Computed values

substitutional Ru at a top-layer Ni site of the Ni-terminated δ-Ni2Si(100) surface, axes b < a < c by RPBE on rescaled rev-vdW-DF2 geometries (remark: the same calculation in rev-vdW-DF2 missed its lab check on pure metals) → segregation energy ΔE_seg referenced to a like site 4.4 Å beneath the surface (negative values favour this site) 0.50 eV
Cu (space group Fm-3m), Nb on Cu's site at the top of the slip by 1/2[1-10] on (110) by r²SCAN (remark: not checked against measurements; the reference site may not be converged) → E_seg at the site nearest the fault plane, negative for binding -0.070 eV, segregation energy at the lowest-energy site near the fault (negative = bound) -0.153 eV
Si (space group Fd-3m, #227), Si-site B at the (111) ISF, charge 0, with its carrier, as in a heavily doped crystal by r2SCAN (VASP) (remark: not checked against measurements; may be wrong, to judge by measurements) → E_seg at the site nearest the fault plane, negative for binding -0.006 eV, segregation energy at the lowest-energy site near the fault (negative = bound) -0.035 eV
Ru (space group P63/mmc, #194), Rh replacing Ru at the coherent twin interface with (10-12) twin plane by RPBE on r2SCAN geometries (remark: not checked against measurements) → segregation energy at the smaller site in the fault plane (negative = bound) 0.037 eV, segregation energy at the lowest-energy site near the fault (negative = bound) -0.085 eV
GaN (space group P63mc, #186), Cu occupying an interstitial site at a (0001) extrinsic fault, charge +1 by r²SCAN (remark: not checked against measurements) → energy of segregation from the guest's lower-energy side of the polar fault to its preferred site within or next to the fault (negative when bound) -0.078 eV
MoSi2 (space group I4/mmm, #139), fluorine on the silicon sublattice at the (110) stacking fault, with a shift of 1/4[1-11] by PBEsol on r2SCAN geometries (remark: not checked against measurements; a lower structure may be missing) → E_seg at the site nearest the fault plane, negative for binding 0.047 eV, segregation energy at the lowest-energy site near the fault (negative = bound) -0.016 eV
AlAs (space group F-43m, #216), Si substituting for Al at the (110) antiphase boundary, after sliding sideways from the ideal structure, charge +1 by PBEsol on r2SCAN geometries (remark: not checked against measurements; the reference site may not be converged) → E_seg at the site nearest the fault plane, negative for binding -0.616 eV
SiC (space group P63mc, #186), Sn occupying the Si lattice site at a (4,4)-type quadruple Shockley fault lying in the (0001) plane, 4H polytype, Zhdanov numbers counted towards the Si face, charge 0 by PBEsol on rescaled r2SCAN geometries (VASP) (remark: not checked against measurements) → E_seg (site nearest the SF plane vs. bulk h site, negative = bound) -0.003 eV
GaSb (space group F-43m), In on Ga's site at the coherent twin boundary on (111), a rotation twin, charge 0 by PBEsol on r2SCAN geometries (remark: not checked against measurements) → E_seg at the site nearest the fault plane, negative for binding -0.019 eV
Au (space group Fm-3m, #225), Mn replacing Au at the peak of the γ-surface path for a 1/6[11-2] displacement on (111) by RPBE on r2SCAN geometries (remark: not checked against measurements) → E_seg at the site nearest the fault plane, negative for binding 0.047 eV, segregation energy at the lowest-energy site near the fault (negative = bound) -0.001 eV
Al3Sc (space group Pm-3m), Hf on Al's site at the superlattice intrinsic stacking fault on (111), with a shift of 1/3[-1-12] by RPBE on r2SCAN geometries (remark: not checked against measurements) → E_seg at the site nearest the fault plane, negative for binding -0.105 eV, segregation energy at the lowest-energy site near the fault (negative = bound) -0.195 eV
W (space group Im-3m), Zn on W's site at the top of the slip by 1/2[1-11] on (110) by RPBE on r2SCAN geometries (remark: not checked against measurements; the reference site may not be converged) → E_seg at the site nearest the fault plane, negative for binding -0.698 eV
InSb (space group F-43m, #216), In-site Cd at the (111) ISF, charge -1 by PBEsol on rescaled r2SCAN geometries (VASP) (remark: not checked against measurements; uncertain by about 0.005 eV from the potential step across the fault) → dopant segregation energy at the site closest to the fault plane, taken from the side of the polar fault with the lower dopant energy, negative values meaning segregation is favored 0.016 eV, dopant segregation energy at the most favorable site near the fault, taken from the side of the polar fault with the lower dopant energy, negative values meaning segregation is favored 0.001 eV
Mo (space group Im-3m, #229), Al replacing Mo at the peak of the γ-surface path for a 1/2[1-11] displacement on (110) by PBEsol on r2SCAN geometries (remark: not checked against measurements) → E_seg at the site nearest the fault plane, negative for binding -0.352 eV
Rh (space group Fm-3m, #225), Rh-site Mn at the (111) ISF by RPBE on r2SCAN geometries (remark: not checked against measurements) → E_seg at the site nearest the fault plane, negative for binding -0.091 eV
AlN (space group P63mc, #186), Ga replacing Al at the I1 fault, (0001) plane,, charge 0 by PBEsol on r2SCAN geometries (remark: not checked against measurements) → E_seg at the site nearest the fault plane, negative for binding -0.021 eV, segregation energy at the lowest-energy site near the fault (negative = bound) -0.055 eV